Cu<sub>8</sub>Al in C2/m
functional: EAM (force field)
remark: without LO-TO splitting
highest Γ-point phonon frequency: 280 cm-1

Zn<sub>7</sub>S<sub>5</sub>SeTe in R3m
functional: MACE-MPA-0 (machine-learned potential)
remark: without LO-TO splitting
highest Γ-point phonon frequency: 261 cm-1

Zr<sub>2</sub>Pd<sub>2</sub>InP in I-42d
functional: PET-OMAD-S (machine-learned potential)
remark: without LO-TO splitting
highest Γ-point phonon frequency: 255 cm-1

Ba<sub>2</sub>HfO<sub>4</sub> in I4/mmm, -0.5% biaxial strain in the (110) plane
functional: DFT (PBEsol)
remark: without LO-TO splitting
highest Γ-point phonon frequency: 553 cm-1

TiV<sub>2</sub>Fe in Immm
functional: DFT (PBEsol)
remark: without LO-TO splitting
highest Γ-point phonon frequency: 323 cm-1

ZrRhPdCu in Pmmm
functional: DFT (PBEsol)
remark: without LO-TO splitting
highest Γ-point phonon frequency: 221 cm-1

Sn<sub>3</sub>Ge<sub>2</sub>Pb<sub>7</sub> in P3m1
functional: PET-OMat-S (machine-learned potential)
remark: without LO-TO splitting
highest Γ-point phonon frequency: 183 cm-1

CH7F5N6O2S in P-1
functional: rVV10
remark: without LO-TO splitting
highest Γ-point phonon frequency: 3549 cm-1

C<sub>6</sub>H<sub>2</sub>Br<sub>2</sub>N<sub>2</sub>O in P2<sub>1</sub>2<sub>1</sub>2<sub>1</sub>, at 3 GPa
functional: rVV10
remark: without LO-TO splitting
highest Γ-point phonon frequency: 3155 cm-1

YGaO3 in Imma
functional: SevenNet-0+D3(BJ) (machine-learned potential)
remark: without LO-TO splitting
highest Γ-point phonon frequency: 681 cm-1

InGa<sub>4</sub>Sb<sub>2</sub>As<sub>3</sub> in Imm2
functional: PET-OMat-S (machine-learned potential)
remark: without LO-TO splitting
highest Γ-point phonon frequency: 239 cm-1

MgSnPAs in I2<sub>1</sub>2<sub>1</sub>2<sub>1</sub>
functional: PET-OMat-S (machine-learned potential)
remark: without LO-TO splitting
highest Γ-point phonon frequency: 322 cm-1

Cs<sub>2</sub>PoI<sub>6</sub> in Fm-3m
functional: DFT (r2SCAN)
remark: without LO-TO splitting
highest Γ-point phonon frequency: 137 cm-1

PbNi2Cl6 in P-31m
functional: DFT (PBEsol)
remark: without LO-TO splitting
highest Γ-point phonon frequency: 282 cm-1

HfFeBC in P4/nmm
functional: PET-OMat-S (machine-learned potential)
remark: not the ground state; without LO-TO splitting
highest Γ-point phonon frequency: 1056 cm-1

Sr<sub>4</sub>MgZn<sub>3</sub>Ge<sub>4</sub> in Imm2
functional: SevenNet-0 (machine-learned potential)
remark: without LO-TO splitting
highest Γ-point phonon frequency: 251 cm-1

C28H22O2S4 in P21/c, at 1.5 GPa
functional: r²SCAN+D3(BJ)
remark: without LO-TO splitting
highest Γ-point phonon frequency: 3254 cm-1

Cd<sub>2</sub>Pb<sub>2</sub>Sb<sub>3</sub>P in C2
functional: PET-MAD-S 1.6 (machine-learned potential)
remark: without LO-TO splitting
highest Γ-point phonon frequency: 272 cm-1

Na3Ca3Sb2Bi in P-62m
functional: PET-OMat-S (machine-learned potential)
remark: without LO-TO splitting
highest Γ-point phonon frequency: 211 cm-1

TaNb6 in I4/mmm
functional: SevenNet-l3i5 (machine-learned potential)
remark: without LO-TO splitting
highest Γ-point phonon frequency: 182 cm-1

Co<sub>4</sub>PtCu in Pmm2
functional: SevenNet-0 (machine-learned potential)
remark: without LO-TO splitting
highest Γ-point phonon frequency: 228 cm-1

GaAsS4 in I-4
functional: PET-OMat-S (machine-learned potential)
remark: without LO-TO splitting
highest Γ-point phonon frequency: 390 cm-1

Ir<sub>7</sub>Pd<sub>2</sub> in P-31m
functional: PET-OMat-S (machine-learned potential)
remark: without LO-TO splitting
highest Γ-point phonon frequency: 197 cm-1

Ca<sub>4</sub>Pd<sub>3</sub>PtZn<sub>2</sub> in C2
functional: DFT (PBEsol)
remark: without LO-TO splitting
highest Γ-point phonon frequency: 226 cm-1